First-principles data

According to r²SCAN, Sc6Co5Zn (Immm, orthorhombic) has an on-site magnetic moment m_Zn of -0.09 Bohr magnetons.